Calculated properties

Calculations on manganese on the titanium site in rutile TiO2 (P4_2/mnm) (charge +1, spin 2, about C1 symmetry) with PBEsol on HSE06 geometries (remark: a lower, rearranged state exists) yield a sum of Mn atomic spin populations of 2.61 electrons, a sum of O atomic spin populations of 1.39 electrons and a sum of Ti atomic spin populations of 0.01 electrons.
With r2SCAN + T-matrix and Boltzmann transport, we obtain for gold in an interstitial position in 4H-SiC (4H polytype, charge +1, no free-carrier scattering, averaged over directions) (remark: this method missed its lab check on dopants that give free carriers; the defect's scattering is probably a little low; rough, as it's largely extrapolated to long waves; rough, as a distortion around the defect is nearly unstable; its structure depends on the supercell's size) a lattice part of the thermal conductivity at 300 K with 1 × 10²¹ defects per cm³ of 20.7 W/(m K).
With LC-ωPBE-D3(BJ)/SMD//B3LYP-D4, we obtain for the Si–N bond-breaking reaction between HF2⁻ and a cluster mimicking silicon nitride (SiF3-NHSi(NH2)3) under aqueous conditions (3 further explicit waters, etchant at 1 mol/L, associative path) (remark: this method missed its lab check) a ΔG(separated reactants → reactant complex) at 25 °C of 21.7 kJ/mol, a ΔG of TS1 for Si-F bond formation at 25 °C with respect to the separate reactants of 37.0 kJ/mol, a Gibbs energy change from the separated reactants to the first intermediate (adduct) at 25 °C of -43.8 kJ/mol, a Gibbs energy of the Si–F bond-forming transition state (TS2) at 25 °C measured from the reactants at infinite separation of -10.7 kJ/mol, a ΔG(separated reactants → adduct Int2) at 25 °C of -44.5 kJ/mol and a Gibbs free energy of TS3 (H transfer) relative to the separated reactants at 25 °C of -23.7 kJ/mol.
Calculations on the molybdenum–gallium complex (Mo_In–Ga_In) in bixbyite In2O3 (Ia-3) (charge +2, spin 1/2, on the In site with 6 O at a mean 2.19 Å and the In site with 6 O at a mean 2.19 Å, about C1 symmetry, nucleus: In with 6 O at 2.14 to 2.34 Å, 3.39 Å from the atom with the most spin) with DD-PBE0 on HSE06 geometries (remark: the isotropic part lacks core polarization) yield a Fermi contact hyperfine parameter a of ¹¹⁵In of 60.9 MHz and an axial hyperfine parameter b for indium-115 (with A∥ = a + 2b) of 1.00 MHz.
Calculations on the magnesium–carbon complex (Mg_Si–C_N) in β-Si3N4 (charge 0, spin 1/2, on the N site with 3 Si at a mean 1.73 Å, about C1 symmetry, nucleus: Si with 4 N at 1.63 to 1.99 Å, 2.9 Å from the atom with the most spin) with r2SCAN on HSE06 geometries (remark: the isotropic part lacks core polarization) yield an isotropic ²⁹Si hyperfine parameter A_iso of -34.7 MHz and an axial spin-dipolar term b of the ²⁹Si A-tensor (A∥ = a_iso + 2b) of -4.12 MHz.
With r2SCAN + T-matrix, we obtain for silicon on the zinc site in ZnTe (F-43m) (neutral, Si relaxed off the site, like an interstitial beside a vacancy) (remark: not checked against measurements) a lowest phonon scattering resonance frequency (sharp or broad) from phase-shift analysis of 2.5 THz.
Calculations on an O atom (bonded to 2 W at 2.04 to 2.11 Å and 1 Hf at 2.05 Å; 3.6 Å from the defect's centre; 1.6 Å into the monoclinic HfO2(010) from the electrode's outer plane) at H on O's site (1.8 Å into the monoclinic HfO2(010) from the electrode's outer plane) in a stack of W(110)/m-HfO2(010)/W(110) stack with 5.6 extra O atoms per nm² with PBEsol ΔSCF on r2SCAN geometries (remark: atoms' shifts narrowly missed their lab check; one small model of the interface; includes a wider rearrangement of the stack; the oxide's binding energies are probably too high) yield an O 1s BE (vs. E_F, calibrated to one measured line) of 530.56 eV.
With LAK ΔSCF on r2SCAN geometries, we obtain for a Ga atom (with a share of the trapped electrons; neighbours O at 1.84, 1.92 and 1.99 Å; nearest metal Ga at 2.52 Å; 3.95 Å from the defect) at interstitial H (charge -1; as a hydroxyl; nearest metals Ga at 2.4 Å, Ga at 2.5 Å, Ga at 2.6 Å, Ga at 2.8 Å and Zn at 3.0 Å) in amorphous Ga-Zn oxide (Ga:Zn = 2:1) (remark: not checked against measurements; a learned potential made the glass; metals trap two of the electrons; includes a lasting rearrangement of the glass; without the cell's charged background, about 0.2 eV higher per unit of positive charge) a Ga 2p XPS binding energy shift vs. the mean over Ga atoms in the defect-free film of -0.27 eV.
With PW6B95-D3(BJ)//ωB97X-D3(BJ), we obtain for the gas-phase ligand exchange MoF5 + Al(N(CH3)2)3 → Mo(N(CH3)2)F4 + Al(N(CH3)2)2F (remark: not checked against measurements; a lower saddle may exist) a ΔH≠ at T = 298 K, doublet spin surface, step 2 of 2, relative to separated reactants of -191.0 kJ/mol.
Calculations on CuAu (1 0 0) (P4/mmm) (L10 structure, 16.1 Å slab, relaxed in the 1×1 cell, cut between atomic planes 2.01 Å apart, with Cu and Au outermost on both sides, for the outermost Au atom) with r²SCAN yield an atomic displacement along the outward surface normal from the bulk-truncated position of -0.01 Å, a lateral displacement relative to the bulk-terminated position of 0.00 Å, a Bader charge of -0.37 e and a nearest Au–Cu separation of 2.677 Å.
Calculations on antipolar orthorhombic (Pbca) Hf0.75Zr0.25O2 doped with 6.25 cat.% La, charge-compensated by oxygen vacancies on 1.56% of the O sites (stress-free, one quasi-random Hf23Zr7La2O63 cell) with HSE06 on r2SCAN+rVV10 geometries (remark: not checked against measurements) yield an energy difference from the polar Pca2_1 phase, E − E(Pca2_1) of -4.3 meV per formula unit.
With LDA, we obtain for bilayer GaSe (parallel, AbbA BccB stacking) (at -4% biaxial strain, sites lettered from the bottom, anions in capitals) (remark: not checked against measurements) a distance from the top atomic plane of the lower layer to the bottom atomic plane of the upper layer of 3.193 Å, an electrostatic potential step Δφ across the slab (vacuum above minus below) of -24.6 mV, a wavenumber of the rigid-layer shear mode of 12.3 1/cm, an interlayer breathing mode of rigid layers of 23.4 1/cm and a ΔV (electrostatic potential averaged over atomic sites, top layer − bottom layer) of -24.8 mV.
Calculations on the reaction Al* + CH3CN(g) → Al(CH3CN)* at a top Al atom (originally bonded to 3 F and 3 O) on (0001) surface of fluorinated α-Al2O3, 10.2 F atoms/nm² (in a rebuilt form of the surface, 1.37 nm² cell) with rev-vdW-DF2//r2SCAN+rVV10 (remark: not checked against measurements; the surface has many rebuilt forms, and lower ones may exist) yield a reaction energy for uptake of the ligand of -1.91 eV.
With HSE06, we obtain for the hydrogen–vacancy complex (H_i–V_O) in low quartz (SiO2) (net spin 1 μB at charge 0 and 0 μB at charge -1, in a metastable form at charge 0) (remark: one charge is never the lowest (negative U); such energies were too low in their lab check) an E_abs for electron photoemission to the conduction band from q = -1 (vertical) of 4.86 eV, a vertical optical emission energy, defect to valence band, charge -1 before capture of 2.96 eV and a vertical valence-band-to-defect transition energy, initial charge 0 of 7.81 eV.
With PBEsol, we obtain for the band of the Si-H stretch of SiH bonded to Ge and two Si (one mode per cell) at the reacting site after the step SiH3Cl(g) → SiH2Cl* + H* (at the two atoms of one dimer (bare Si and bare Ge)) on Si(001)-2×1 surface without adsorbates (2.4 nm² cell) (remark: not checked against measurements; the product may have lower forms) an infrared band strength per cell for out-of-plane polarisation of 7.6 km/mol.
With HSE06 + one-dimensional multiphonon theory, we obtain for Ga on As's site in zinc-blende GaAs (F-43m) (net spin 0 μB at charge 0 and 1 μB at charge -1) (remark: the spin is unsure; from an extrapolated curve; such values missed their lab check badly, and real capture can be far faster) an electron capture cross-section σ_n at 300 K via direct multiphonon emission, defect charge q = 0 before capture of 7.5e-18 cm², an electron capture cross-section σ_n at 150 K via direct multiphonon emission, defect charge q = 0 before capture of 1.5e-18 cm², an electron capture cross-section σ_n at 450 K via direct multiphonon emission, defect charge q = 0 before capture of 1.2e-17 cm², an electron capture coefficient C_n at 300 K by direct multiphonon capture, initial charge state 0 of 3.5e-10 cm³/s and an apparent activation energy for thermally activated electron capture, from σ_n(T) near 300 K, capture at charge 0 of 0.04 eV.